crystal; case; theory; remark; result
SiHMe3 adsorbed on bare C54-TiSi2(001); molecular adsorbate, areal density 0.64 nm⁻²; rev-vdW-DF2; "the thin slab distorts; the surface is metastable, as it has a lower form; at best metastable, as a reacted form is lower in r2SCAN+rVV10"; shortest bond from adsorbate H to surface Ti 1.93 Å
PH3 adsorbed on bare TiN(111), ending in Ti; coverage 1.08 per nm², intact; RPBE; "the slab's magnetism is unchecked; at best metastable, as a reacted form is lower in r2SCAN+rVV10"; shortest bond from adsorbate H to surface Ti 1.81 Å
AlHMe2 adsorbed on hydroxylated anatase TiO2(001), with 4.7 terminal OH per nm²; molecular adsorbate, areal density 0.78 nm⁻²; r2SCAN+rVV10; "the real surface's reconstruction is left out; at best metastable, as a reacted form is lower in r2SCAN+rVV10"; "shortest bond from adsorbate H to surface Ti 1.93 Å; shortest bond from adsorbate Al to surface O 1.85 Å; largest change in Al-H bond length on adsorption 0.116 Å; largest change in Al-C bond length on adsorption 0.011 Å"